{"formula": "W3MoS4Se4", "sg": "P3m1, trigonal", "case": "under uniaxial strain of +1.2% in the [1-100] direction", "xc": "PBE+D3(BJ)", "remark": "doubtful", "conduction-band effective mass [mₑ]": 0.60}